{"compound": "C–SiI3 bond scission in cyclo[C(CH3)(SiI3)CHCHCHCH]* giving (MeCp)* + SiI3* on Si-terminated HfSi(210) (lattice axes b < c < a)", "method": "rev-vdW-DF2", "remark": "it probably has a faster way to split; further bonds break past the saddle", "C-Si distance in the transition state (breaking bond) [Å]": 2.78, "magnitude of the transition state's imaginary frequency (rigid slab) [cm-1]": 158, "net Bader charge on the adsorbate in the transition state [e]": -1.24, "zero-point correction to the forward barrier [eV]": -0.04}
{"compound": "AlClI2 adsorbed on the Cl-precovered (6.6 nm⁻²), Al/Co-terminated CoAl(110) surface", "system": "periodic surface cell of 0.91 square nanometres", "method": "RPBE//rev-vdW-DF2", "remark": "the same calculation in rev-vdW-DF2 missed its lab check on clean surfaces; the layer rearranges into a higher form than its reference, and a lower one may exist; an adsorbate has partly split; an adsorbed state may be short-lived", "change in adsorption energy from the clean surface (positive if weaker) [eV]": 2.86}
{"compound": "Si substituting for Hf at the 180° domain wall on (010) in ferroelectric orthorhombic (Pca2_1) HfO2", "system": "tetragonal pattern maintained, polar layers aligned, +1% biaxial strain orthogonal to the polar axis, defect charge q = 0, located at (0, 0, 0) of the non-polar parent cell, one defect per 53 Å² of wall", "method": "r2SCAN on r2SCAN+rVV10 geometries", "remark": "not checked against measurements", "size of its energy difference between the two domains [eV]": 0.001}
{"compound": "m-HfO2", "system": "nitrogen-for-oxygen substitution paired with a nitrogen-for-oxygen substitution (NO–NO), 4-fold Hf-coordinated O site (mean distance 2.20 Å) and 4-fold Hf-coordinated O site (mean distance 2.20 Å), total magnetic moment 0 μB for q = 0 and 1 μB for q = -1, metastable configuration for q = 0", "method": "DD-r2SCAN", "remark": "one charge is never the lowest (negative U); a lower electronic state was found; the host also self-traps holes; such values missed their lab check", "emission width at 0 K (hole capture at charge -1) [eV]": 0.49}